At the HSE level, Mg2Cu3SbO6 (C2/m) shows a computed smallest direct band-gap energy Eg,dir of 2.50 eV and a computed fundamental gap including spin–orbit effects of 2.50 eV. At the HSE level, Be9C3N2 (Immm) shows a computed smallest direct band-gap energy Eg,dir of 2.61 eV. At the HSE level, Ga2Al7As9 (gallium aluminum arsenide) (P3m1) shows a computed smallest direct band-gap energy Eg,dir of 2.12 eV and a computed fundamental gap including spin–orbit effects of 1.77 eV. At the HSE level, AlSbSiO6 (P42nm) shows a computed smallest direct band-gap energy Eg,dir of 4.64 eV. At the HSE level, pyrochlore Ti2Lu2O7 (Fd-3m) shows a computed smallest direct band-gap energy Eg,dir of 4.47 eV, a density ρ of 7.42 g/cc and an energy relative to competing phases of 21 meV/atom. Experimentally, it has a density of 7290 kg/m³. At the HSE level, Lu2TiO5 (lutetium titanium oxide) (Cmcm) shows a computed smallest direct band-gap energy Eg,dir of 4.95 eV, a density ρ of 7.14 g/cc and an energy relative to competing phases of 61 meV/atom. According to r²SCAN, ordered In1.5Al0.5S3 (R3) has a computed smallest direct band-gap energy Eg,dir of 1.69 eV. According to HSE, Gd2GaTaO7 (gadolinium gallium tantalum oxide) (Imma) has a computed smallest direct band-gap energy Eg,dir of 4.74 eV. According to HSE, MgSr2O2Cl2 (I4/mmm) has a computed smallest direct band-gap energy Eg,dir of 5.59 eV. At the HSE level, cubic Mo2HfO8 (P213) shows a computed smallest direct band-gap energy Eg,dir of 5.09 eV and a computed fundamental gap including spin–orbit effects of 4.99 eV. At the HSE level, Hf3ZrO8 (C2/c) shows a computed smallest direct band-gap energy Eg,dir of 6.01 eV. At the HSE level, TiSi2O6 (C2) shows a computed smallest direct band-gap energy Eg,dir of 6.19 eV, a density ρ of 2.48 g/cc and an energy relative to competing phases of 36 meV/atom.